First-principles data

## OH-terminated α-cristobalite SiO₂(101) with 4.9 single Si-OH groups per nm², band of the torsion of OH bonded to Si (one mode per cell) at the reacting site after the step Mg-O-H* + Hf(NMe2)4 → Mg-O-Hf(NMe2)3* + HNMe2 (earlier: MgCp2 binds at O-H and loses Cp as CpH, then H2O replaces the grafted group's Cp with OH, releasing CpH), cell area 1.6 nm²
DFT-PBEsol results
remark: such values missed their lab check in r2SCAN+rVV10; the product may have lower forms
harmonic frequency: 997 cm-1